Simulation summary

Task: estimate the r2SCAN+SOC result for Ta3TiV6W2 (R3m).
Answer: mean density of states in a window of roughly ±0.4 eV centred on EF 1.019 states/eV per atom

Q: What does WC give for the (100) surface plane of AlGa3P3As (Pmm2) (9.7 Å film) (remark: doubtful: it includes the strain energy of another functional's geometry)?
A: The surface energy per unit area is 0.90 J m⁻².

Task: estimate the DFT-r2SCAN result for a neutral Ti vacancy in Ta3WTi2C6 (P-1) (24-atom cell).
Answer: average outward breathing displacement of the defect's nearest neighbours 0.048 angstrom and maximum host-atom displacement 0.105 angstrom

Task: estimate the MVS result for the neutral O_{i} defect in CuSrTeO6 (P312) (27-atom cell).
Answer: mean density of states in a window of roughly ±0.4 eV centred on EF 0.303 states/eV per atom, DOS spin polarization near EF 28.82 %, total magnetic moment per cell 2.939 μB and maximum site-projected spin moment 0.914 μB